Calculated properties

[r2SCAN] a-InZnO (In:Zn = 5:1), O atom (bonded to 3 In and 1 Zn; 2.97 Å from the defect) at an O vacancy (charge +2; the missing O was bonded to 4 In; nearest metals In at 2.2 Å, In at 2.2 Å, In at 2.4 Å, In at 2.4 Å and In at 3.0 Å) (remark: not checked against measurements; a learned potential made the glass; without the cell's charged background, about 0.2 eV higher per unit of positive charge; with the core hole its sign may differ): O 1s binding energy shift in the initial-state approximation, relative to the O mean in the pristine film = 0.21 eV, initial-state O 1s core-level shift (CLS) from the same atom's binding energy in the pristine structure = 0.16 eV
[r2SCAN] amorphous mixed oxide of indium, gallium and zinc in the atomic proportions 3:1:1, O atom (bonded to 2 In and 1 Zn; 2.73 Å from the defect) at interstitial H (charge -1; as H on metal; nearest metals In at 1.8 Å, In at 1.9 Å, In at 3.1 Å, In at 3.3 Å and Ga at 3.4 Å) (remark: not checked against measurements; a learned potential made the glass; usually not the lowest form at this charge; without the cell's charged background, about 0.2 eV higher per unit of positive charge; with the core hole its sign may differ): O 1s binding energy shift in the initial-state approximation, relative to the O mean in the pristine film = -0.30 eV, initial-state O 1s core-level shift (CLS) from the same atom's binding energy in the pristine structure = 0.29 eV
[r2SCAN] amorphous In-Ga-Zn oxide (In:Ga:Zn = 3:2:1), O atom (bonded to 1 In and 2 Ga; to 2 In and 2 Ga without the defect; 2.20 Å from the defect) at interstitial H (charge -1; as a hydroxyl; nearest metals Zn at 2.4 Å, Zn at 2.6 Å, Ga at 2.7 Å, In at 2.7 Å and In at 3.0 Å) (remark: not checked against measurements; a learned potential made the glass; metals trap two of the electrons, and in HSE06 such forms are almost never as stable as charge +1; includes a lasting rearrangement of the glass; without the cell's charged background, about 0.2 eV higher per unit of positive charge; with the core hole its sign may differ): O 1s binding energy shift in the initial-state approximation, relative to the O mean in the pristine film = -0.08 eV, initial-state O 1s core-level shift (CLS) from the same atom's binding energy in the pristine structure = -0.32 eV
[r2SCAN] Ga2O3 in the amorphous state, O atom (bonded to 3 Ga; 2.34 Å from the defect) at an O vacancy with one H 3.0 Å away (charge -1; as H on metal; the missing O was bonded to 3 Ga; the metals nearest to the vacant site are Ga at 1.5 Å, Ga at 1.8 Å, Ga at 2.3 Å, Ga at 3.2 Å and Ga at 3.5 Å) (remark: not checked against measurements; a learned potential made the glass; metals trap two of the electrons; without the cell's charged background, about 0.2 eV higher per unit of positive charge; with the core hole its sign may differ): O 1s binding energy shift in the initial-state approximation, relative to the O mean in the pristine film = -0.53 eV, initial-state O 1s core-level shift (CLS) from the same atom's binding energy in the pristine structure = -0.39 eV
[r2SCAN] a-GaZnO (Ga:Zn = 1:2), O atom (bonded to 1 Ga and 3 Zn; 3.00 Å from the defect) at interstitial H (charge -1; as a hydroxyl; nearest metals Zn at 2.4 Å, Zn at 2.4 Å, Ga at 2.5 Å, Zn at 2.9 Å and Zn at 3.1 Å) (remark: not checked against measurements; a learned potential made the glass; metals trap two of the electrons, and in HSE06 such forms are almost never as stable as charge +1; includes a lasting rearrangement of the glass; without the cell's charged background, about 0.2 eV higher per unit of positive charge; with the core hole its sign may differ): O 1s binding energy shift in the initial-state approximation, relative to the O mean in the pristine film = -0.48 eV, initial-state O 1s core-level shift (CLS) from the same atom's binding energy in the pristine structure = -0.07 eV
[r2SCAN] a-InGaO (In:Ga = 2:1), O atom (bonded to 3 In and 1 Ga; 2.61 Å from the defect) at interstitial H (charge +1; as a hydroxyl; nearest metals In at 2.5 Å, In at 2.6 Å, In at 2.7 Å, In at 2.7 Å and Ga at 3.2 Å) (remark: not checked against measurements; a learned potential made the glass; without the cell's charged background, about 0.2 eV higher per unit of positive charge; with the core hole its sign may differ): O 1s binding energy shift in the initial-state approximation, relative to the O mean in the pristine film = 0.37 eV, initial-state O 1s core-level shift (CLS) from the same atom's binding energy in the pristine structure = -0.16 eV
[r2SCAN] a-GaZnO (Ga:Zn = 1:5), O atom (bonded to 4 Zn; 2.93 Å from the defect) at an O vacancy holding two H (charge 0; as two H on metals; the missing O was bonded to 4 Zn; nearest metals Zn at 1.6 Å, Zn at 2.1 Å, Zn at 2.1 Å, Zn at 2.7 Å and Zn at 3.5 Å) (remark: not checked against measurements; a learned potential made the glass; includes a lasting rearrangement of the glass; with the core hole its sign may differ): O 1s binding energy shift in the initial-state approximation, relative to the O mean in the pristine film = 0.01 eV, initial-state O 1s core-level shift (CLS) from the same atom's binding energy in the pristine structure = 0.18 eV
[r2SCAN] amorphous mixed oxide of indium, gallium and zinc in the atomic proportions 1:4:1, O atom (bonded to 1 In, 2 Ga and 1 Zn; 2.91 Å from the defect) at interstitial H (charge -1; as H on metal; nearest metals Ga at 1.6 Å, Zn at 2.4 Å, Ga at 2.8 Å, Zn at 2.9 Å and Ga at 3.0 Å) (remark: not checked against measurements; a learned potential made the glass; usually not the lowest form at this charge; without the cell's charged background, about 0.2 eV higher per unit of positive charge; with the core hole its sign may differ): O 1s binding energy shift in the initial-state approximation, relative to the O mean in the pristine film = 0.21 eV, initial-state O 1s core-level shift (CLS) from the same atom's binding energy in the pristine structure = -0.02 eV